{"compound": "hafnium niobium carbide (Hf3Nb3C5)", "space_group": "Cm", "system": "-2% biaxial strain in the (100) plane", "method": "GGA-PBE", "longest center-to-vertex distance in the Nb coordination polyhedron [Å]": 2.302, "out-of-plane strain ε⊥ for the (100) orientation [%]": 1.322}
{"compound": "tungsten molybdenum nitride (WMo3N4)", "space_group": "P2/m", "method": "PET-OMat-S (machine-learned potential)", "bulk modulus [GPa]": 348}
{"compound": "lanthanum aluminum gallium oxide (La2AlGaO6)", "space_group": "P4/mmm", "method": "MACE-MPA-0 (machine-learned potential)", "enthalpy of formation [eV atom⁻¹]": -3.12}
{"compound": "S2Se2TiZr", "space_group": "P3m1", "system": "-3% biaxial strain in the (0001) plane", "method": "MACE-MPA-0+D3(BJ) (machine-learned potential)", "lowest zone-centre optic mode frequency (negative when imaginary) [cm⁻¹]": 31.84}
{"compound": "lead zirconium titanium oxide (Pb2ZrTiO6)", "space_group": "I4mm", "method": "GGA-PBE", "a [Å]": 5.701, "c-axis length [Å]": 8.660, "mass density [g/cm³]": 7.663, "nearest-neighbor distance averaged over all atoms [Å]": 2.053, "d_min(Ti–first shell) [Å]": 1.803, "longest center-to-vertex distance in the Ti coordination polyhedron [Å]": 1.991}
{"compound": "cobalt iron vanadium oxide (Co3Fe2VO8)", "space_group": "R-3m", "method": "r²SCAN", "net spin moment [μB/atom]": 0.06}
{"compound": "RuPdGe2", "space_group": "P21", "method": "GGA-PBEsol", "mean atomic volume [Å^3/atom]": 14.4}
{"compound": "calcite (CCaO3)", "system": "+1.6% biaxial strain in the (0001) plane", "method": "GGA-PBEsol", "hole effective mass (harmonic mean over directions) [mₑ]": 2.541, "energy relative to the unstrained structure [meV atom⁻¹]": 2.451, "average of the two in-plane principal stresses (tension taken as positive) [GPa]": 2.166}
{"compound": "TiMo2Ni9 intermetallic", "space_group": "R3m", "system": "+0.5% uniaxial strain along [0001]", "method": "GGA-PBE", "DOS near EF (about ±0.4 eV) [states/eV per atom]": 0.860}
{"compound": "tantalum niobium vanadium oxide (Ta2NbVO10)", "space_group": "Pm", "method": "GGA-PBEsol", "remark": "doubtful: it includes the strain energy of another functional's geometry", "enthalpy of formation [eV atom⁻¹]": -2.65}
{"compound": "2H-CuScO2", "space_group": "P63/mmc", "method": "r²SCAN", "lowest zone-centre optic mode frequency (negative when imaginary) [cm⁻¹]": 54.57}
{"compound": "scandium lead titanium oxide (Sc2PbTiO6)", "space_group": "Pmn21", "method": "GGA-PBE", "mean atomic volume [Å^3/atom]": 12.3}